[r2SCAN+rVV10] silver telluride in P4212, No. 90: interband imaginary permittivity ε″ at 0.5 eV = 3.2, interband imaginary permittivity ε″ at 0.75 eV = 3.7, interband imaginary permittivity ε″ at 1 eV = 3.8, interband imaginary permittivity ε″ at 1.25 eV = 4.1, interband imaginary permittivity ε″ at 1.5 eV = 5.4, interband imaginary permittivity ε″ at 2 eV = 6.0
[DFT (r2SCAN)] CaYRh2Zn in Imm2, No. 44: interband imaginary permittivity ε″ at 0.5 eV = 38, interband imaginary permittivity ε″ at 0.75 eV = 33, interband imaginary permittivity ε″ at 1 eV = 30, interband imaginary permittivity ε″ at 1.25 eV = 20, interband imaginary permittivity ε″ at 1.5 eV = 17, interband imaginary permittivity ε″ at 2 eV = 15
[DFT (r2SCAN)] LiZr3In4 in P4/mmm: interband imaginary permittivity ε″ at 3 eV = 18, interband imaginary permittivity ε″ at 5 eV = 8.6
[DFT (r2SCAN)] La2Ru3PtGe4 in P-4m2, No. 115: interband imaginary permittivity ε″ at 0.5 eV = 39, interband imaginary permittivity ε″ at 0.75 eV = 34, interband imaginary permittivity ε″ at 1 eV = 23, interband imaginary permittivity ε″ at 1.25 eV = 17, interband imaginary permittivity ε″ at 1.5 eV = 15, interband imaginary permittivity ε″ at 2 eV = 17
[DFT (r2SCAN)] Sr2InSn in P4/mmm, No. 123: interband imaginary permittivity ε″ at 3 eV = 7.7, interband imaginary permittivity ε″ at 5 eV = 3.9
[DFT (r2SCAN)] Hf3Cu in Pm-3n, No. 223: interband imaginary permittivity ε″ at 3 eV = 13, interband imaginary permittivity ε″ at 5 eV = 6.1
[DFT (r2SCAN)] Ni2PdPt in P4/mmm: interband imaginary permittivity ε″ at 3 eV = 11, interband imaginary permittivity ε″ at 5 eV = 5.2
[DFT (r2SCAN)] CrFe3 in Fm-3m, No. 225: interband imaginary permittivity ε″ at 0.5 eV = 119, interband imaginary permittivity ε″ at 0.75 eV = 50, interband imaginary permittivity ε″ at 1 eV = 32, interband imaginary permittivity ε″ at 1.25 eV = 31, interband imaginary permittivity ε″ at 1.5 eV = 33, interband imaginary permittivity ε″ at 2 eV = 30
[DFT (r2SCAN)] Ba2Pt6SnB in R-3m, No. 166: interband imaginary permittivity ε″ at 0.5 eV = 51, interband imaginary permittivity ε″ at 0.75 eV = 36, interband imaginary permittivity ε″ at 1 eV = 34, interband imaginary permittivity ε″ at 1.25 eV = 35, interband imaginary permittivity ε″ at 1.5 eV = 28, interband imaginary permittivity ε″ at 2 eV = 18
[DFT (r2SCAN)] YZrAl4 in F-43m, No. 216: interband imaginary permittivity ε″ at 3 eV = 17, interband imaginary permittivity ε″ at 5 eV = 10
[DFT (r2SCAN)] In3(BF4)2 in R-3m: interband imaginary permittivity ε″ at 0.5 eV = 0.00, interband imaginary permittivity ε″ at 0.75 eV = 0.02, interband imaginary permittivity ε″ at 1 eV = 2.7, interband imaginary permittivity ε″ at 1.25 eV = 3.8, interband imaginary permittivity ε″ at 1.5 eV = 3.5, interband imaginary permittivity ε″ at 2 eV = 3.2
[r2SCAN+rVV10] TaTeSe in P21/m, No. 11: interband imaginary permittivity ε″ at 0.5 eV = 45, interband imaginary permittivity ε″ at 0.75 eV = 17, interband imaginary permittivity ε″ at 1 eV = 17, interband imaginary permittivity ε″ at 1.25 eV = 13, interband imaginary permittivity ε″ at 1.5 eV = 6.8, interband imaginary permittivity ε″ at 2 eV = 4.8
[DFT (r2SCAN)] Co2NiPd in P4/nmm, No. 129: interband imaginary permittivity ε″ at 0.5 eV = 92, interband imaginary permittivity ε″ at 0.75 eV = 63, interband imaginary permittivity ε″ at 1 eV = 46, interband imaginary permittivity ε″ at 1.25 eV = 31, interband imaginary permittivity ε″ at 1.5 eV = 29, interband imaginary permittivity ε″ at 2 eV = 21
[r2SCAN+rVV10] Ga2BiAs in R3m, No. 160: interband imaginary permittivity ε″ at 3 eV = 14, interband imaginary permittivity ε″ at 5 eV = 9.3
[DFT (r2SCAN)] Y2CuAg in Fm-3m: interband imaginary permittivity ε″ at 0.5 eV = 50, interband imaginary permittivity ε″ at 0.75 eV = 51, interband imaginary permittivity ε″ at 1 eV = 29, interband imaginary permittivity ε″ at 1.25 eV = 10, interband imaginary permittivity ε″ at 1.5 eV = 6.3, interband imaginary permittivity ε″ at 2 eV = 5.8
[DFT (r2SCAN)] PdPtAl2 in P21, No. 4: interband imaginary permittivity ε″ at 3 eV = 15, interband imaginary permittivity ε″ at 5 eV = 7.0
[DFT (r2SCAN)] Co5Al4Si in P4/mmm: interband imaginary permittivity ε″ at 3 eV = 10, interband imaginary permittivity ε″ at 5 eV = 9.3
[DFT (r2SCAN)] Ca2Cu3Ga4Al in P-4m2: interband imaginary permittivity ε″ at 0.5 eV = 82, interband imaginary permittivity ε″ at 0.75 eV = 45, interband imaginary permittivity ε″ at 1 eV = 24, interband imaginary permittivity ε″ at 1.25 eV = 16, interband imaginary permittivity ε″ at 1.5 eV = 16, interband imaginary permittivity ε″ at 2 eV = 13
[r2SCAN+rVV10] AgGa2Te4 in P-42m: interband imaginary permittivity ε″ at 3 eV = 5.7, interband imaginary permittivity ε″ at 5 eV = 11
[DFT (r2SCAN)] LaYPd2In4 in Amm2, No. 38: interband imaginary permittivity ε″ at 3 eV = 11, interband imaginary permittivity ε″ at 5 eV = 7.8
[DFT (r2SCAN)] CoAl5 in Pmma, No. 51: interband imaginary permittivity ε″ at 3 eV = 25, interband imaginary permittivity ε″ at 5 eV = 6.1
[DFT (r2SCAN)] Ag3Zn2Ga3 in P-1, No. 2: interband imaginary permittivity ε″ at 3 eV = 11, interband imaginary permittivity ε″ at 5 eV = 3.2
[DFT (r2SCAN)] HfTiP2 in P-3m1: interband imaginary permittivity ε″ at 3 eV = 11, interband imaginary permittivity ε″ at 5 eV = 9.4
[DFT (r2SCAN)] La2Pt6Al in P-3m1, No. 164: interband imaginary permittivity ε″ at 0.5 eV = 29, interband imaginary permittivity ε″ at 0.75 eV = 41, interband imaginary permittivity ε″ at 1 eV = 26, interband imaginary permittivity ε″ at 1.25 eV = 22, interband imaginary permittivity ε″ at 1.5 eV = 23, interband imaginary permittivity ε″ at 2 eV = 26
[DFT (r2SCAN)] Y3Ge2 in P4/mbm: interband imaginary permittivity ε″ at 3 eV = 10, interband imaginary permittivity ε″ at 5 eV = 9.7
[DFT (r2SCAN)] Nb2NiRh3 in Cmmm, No. 65: interband imaginary permittivity ε″ at 3 eV = 29, interband imaginary permittivity ε″ at 5 eV = 9.8
[DFT (r2SCAN)] HfCuGaAl in Pmmm, No. 47: interband imaginary permittivity ε″ at 3 eV = 17, interband imaginary permittivity ε″ at 5 eV = 11
[DFT (r2SCAN)] BaCa2Au2 in I4/mmm, No. 139: interband imaginary permittivity ε″ at 3 eV = 1.2, interband imaginary permittivity ε″ at 5 eV = 7.2
[DFT (r2SCAN)] LaAu2Ga2 in P4/nmm, No. 129: interband imaginary permittivity ε″ at 0.5 eV = 67, interband imaginary permittivity ε″ at 0.75 eV = 36, interband imaginary permittivity ε″ at 1 eV = 31, interband imaginary permittivity ε″ at 1.25 eV = 24, interband imaginary permittivity ε″ at 1.5 eV = 21, interband imaginary permittivity ε″ at 2 eV = 17
[DFT (r2SCAN)] YRhSb2 in P4/nmm: interband imaginary permittivity ε″ at 3 eV = 11, interband imaginary permittivity ε″ at 5 eV = 7.4
[DFT (r2SCAN)] Zr2ZnAl2 in C2/m, No. 12: interband imaginary permittivity ε″ at 3 eV = 12, interband imaginary permittivity ε″ at 5 eV = 12
[DFT (r2SCAN)] SmCuGa3 in I4mm, No. 107: interband imaginary permittivity ε″ at 0.5 eV = 26, interband imaginary permittivity ε″ at 0.75 eV = 46, interband imaginary permittivity ε″ at 1 eV = 36, interband imaginary permittivity ε″ at 1.25 eV = 39, interband imaginary permittivity ε″ at 1.5 eV = 29, interband imaginary permittivity ε″ at 2 eV = 33